Computed values

| crystal | space group | case | theory | AMSET input longitudinal modulus [GPa] |
|---|---|---|---|---|
| AuInGeTe4 | I-4 | temperature: 900, bands: hse06, carriers: electrons, doping: 19 | strained cells' stresses (r2SCAN) | 54 |